DFT results

1. ReRhCoSi in F-43m, constrained to the MnRhCoSi lattice: DFT-r2SCAN mean nearest-neighbour distance 2.510 Å, mean distance d$_{avg}$ of the 8 nearest atoms from the Re site 2.510 Å